First-principles data

At the r2SCAN+rVV10 level, In2Sn5Bi2 in C2/m shows a mean atoms-in-molecules (AIM) charge on In of 0.15 e, a mean atoms-in-molecules (AIM) charge on Sn of -0.01 e and a mean atoms-in-molecules (AIM) charge on Bi of -0.12 e.
At the r2SCAN+rVV10 level, C22H10Cl6 in P-1 shows a mean atoms-in-molecules (AIM) charge on C of 0.02 e, a mean atoms-in-molecules (AIM) charge on H of 0.05 e and a mean atoms-in-molecules (AIM) charge on Cl of -0.18 e.
At the DFT (r2SCAN) level, ErNiGa2 in Cmcm shows a mean atoms-in-molecules (AIM) charge on Er of 1.54 e, a mean atoms-in-molecules (AIM) charge on Ni of -0.85 e and a mean atoms-in-molecules (AIM) charge on Ga of -0.34 e.
According to DFT (r2SCAN), Zr4V3Mn5 in Amm2 has a mean atoms-in-molecules (AIM) charge on Zr of 1.13 e, a mean atoms-in-molecules (AIM) charge on V of -0.07 e and a mean atoms-in-molecules (AIM) charge on Mn of -0.86 e.
At the DFT (r2SCAN) level, Th6Mn23-type Y6Fe23 in Fm-3m shows a mean atoms-in-molecules (AIM) charge on Y of 1.45 e and a mean atoms-in-molecules (AIM) charge on Fe of -0.37 e.
At the r2SCAN+rVV10 level, CsRb2KCl4 in P2/m shows a mean atoms-in-molecules (AIM) charge on Cs of 0.84 e, a mean atoms-in-molecules (AIM) charge on Rb of 0.85 e, a mean atoms-in-molecules (AIM) charge on K of 0.87 e and a mean atoms-in-molecules (AIM) charge on Cl of -0.85 e.
According to r2SCAN+rVV10, KCd3Cl7·4H2O in P2_1/m has a mean atoms-in-molecules (AIM) charge on K of 0.88 e, a mean atoms-in-molecules (AIM) charge on Cd of 1.24 e, a mean atoms-in-molecules (AIM) charge on O of -1.24 e, a mean atoms-in-molecules (AIM) charge on H of 0.62 e and a mean atoms-in-molecules (AIM) charge on Cl of -0.66 e.
At the DFT (r2SCAN) level, Y2RhSi3 in Fmmm shows a mean atoms-in-molecules (AIM) charge on Y of 1.75 e, a mean atoms-in-molecules (AIM) charge on Rh of -1.59 e and a mean atoms-in-molecules (AIM) charge on Si of -0.64 e.
At the DFT (r2SCAN) level, La2Pd4Sb3P in P-4m2 shows a mean atoms-in-molecules (AIM) charge on La of 1.63 e, a mean atoms-in-molecules (AIM) charge on Pd of -0.62 e, a mean atoms-in-molecules (AIM) charge on Sb of -0.08 e and a mean atoms-in-molecules (AIM) charge on P of -0.54 e.
According to DFT (r2SCAN), NaBC4N4 in Fd-3m has a mean atoms-in-molecules (AIM) charge on Na of 0.90 e, a mean atoms-in-molecules (AIM) charge on B of 2.13 e, a mean atoms-in-molecules (AIM) charge on C of 0.59 e and a mean atoms-in-molecules (AIM) charge on N of -1.35 e.
At the DFT (r2SCAN) level, Ca6CoN5 in P6_3/mcm shows a mean atoms-in-molecules (AIM) charge on Ca of 1.42 e, a mean atoms-in-molecules (AIM) charge on Co of 0.73 e and a mean atoms-in-molecules (AIM) charge on N of -1.85 e.
At the DFT (r2SCAN) level, ZrNi4Ru in F-43m shows a mean atoms-in-molecules (AIM) charge on Zr of 1.70 e, a mean atoms-in-molecules (AIM) charge on Ni of -0.31 e and a mean atoms-in-molecules (AIM) charge on Ru of -0.46 e.
According to DFT (r2SCAN), Sr4Au2N in I4/mmm has a mean atoms-in-molecules (AIM) charge on Sr of 1.34 e, a mean atoms-in-molecules (AIM) charge on Au of -1.69 e and a mean atoms-in-molecules (AIM) charge on N of -1.99 e.
At the DFT (r2SCAN) level, BaSn in I41/amd shows a mean atoms-in-molecules (AIM) charge on Ba of 1.19 e and a mean atoms-in-molecules (AIM) charge on Sn of -1.19 e.
At the r2SCAN+U+rVV10 level, Cs3Ag2NiCl9 in P-3m1 shows a mean atoms-in-molecules (AIM) charge on Cs of 0.87 e, a mean atoms-in-molecules (AIM) charge on Ag of 0.83 e, a mean atoms-in-molecules (AIM) charge on Ni of 1.17 e and a mean atoms-in-molecules (AIM) charge on Cl of -0.60 e.
According to DFT (r2SCAN), Ba5In6 in P-6m2 has a mean atoms-in-molecules (AIM) charge on Ba of 1.09 e and a mean atoms-in-molecules (AIM) charge on In of -0.91 e.
At the DFT (r2SCAN) level, Sc9S2 in Cmc2_1 shows a mean atoms-in-molecules (AIM) charge on Sc of 0.43 e and a mean atoms-in-molecules (AIM) charge on S of -1.75 e.
At the r2SCAN+rVV10 level, Cs6Au2ICl3 in C2/m shows a mean atoms-in-molecules (AIM) charge on Cs of 0.82 e, a mean atoms-in-molecules (AIM) charge on Au of -0.79 e, a mean atoms-in-molecules (AIM) charge on I of -0.79 e and a mean atoms-in-molecules (AIM) charge on Cl of -0.86 e.
According to DFT (r2SCAN), SrCO3 (strontium carbonate) in P2_1/m has a mean atoms-in-molecules (AIM) charge on Sr of 1.70 e, a mean atoms-in-molecules (AIM) charge on C of 2.34 e and a mean atoms-in-molecules (AIM) charge on O of -1.35 e.
According to DFT (r2SCAN), Er4Pt9Al24 in P-1 has a mean atoms-in-molecules (AIM) charge on Er of 1.48 e, a mean atoms-in-molecules (AIM) charge on Pt of -4.65 e and a mean atoms-in-molecules (AIM) charge on Al of 1.52 e.
At the DFT (r2SCAN) level, Mg8NiIr2 in C2/m shows a mean atoms-in-molecules (AIM) charge on Mg of 1.49 e, a mean atoms-in-molecules (AIM) charge on Ni of -3.35 e and a mean atoms-in-molecules (AIM) charge on Ir of -4.28 e.
At the r2SCAN+rVV10 level, La3Sb2Se in P-3m1 shows a mean atoms-in-molecules (AIM) charge on La of 1.58 e, a mean atoms-in-molecules (AIM) charge on Sb of -1.64 e and a mean atoms-in-molecules (AIM) charge on Se of -1.46 e.
According to DFT (r2SCAN), Na3Np3PuS8 in R-3m has a mean atoms-in-molecules (AIM) charge on Na of 0.87 e, a mean atoms-in-molecules (AIM) charge on Np of 1.93 e, a mean atoms-in-molecules (AIM) charge on Pu of 1.83 e and a mean atoms-in-molecules (AIM) charge on S of -1.28 e.
According to DFT (r2SCAN), Ti3AlC in Cmcm has a mean atoms-in-molecules (AIM) charge on Ti of 1.20 e, a mean atoms-in-molecules (AIM) charge on Al of -1.42 e and a mean atoms-in-molecules (AIM) charge on C of -2.18 e.